DFT results

oxygen vacancy occupied by one hydrogen atom in low-density amorphous InGaZnO$_{4}$ (ρ = 5.53 g/cm³) was studied in HSE06 (relaxed in HSE06) (remark: a learned potential made the glass; not checked against measurements), where its standard deviation of the minimum single-jump activation energy across sites (H hopping among metals, charge +1) equals 0.84 eV and its site-to-site standard deviation of the minimum single-hop barrier from metal-bound H to a hydroxyl, q = +1 equals 0.23 eV.

H_i in a-In-Ga-Zn-O (In:Ga:Zn = 3:1:1) was studied in HSE06 (relaxed in HSE06) (remark: a learned potential made the glass; not checked against measurements; in r2SCAN it would probably ionise first at some sites), where its standard deviation of the minimum single-jump activation energy across sites (H hopping among metals, charge -1) equals 0.30 eV.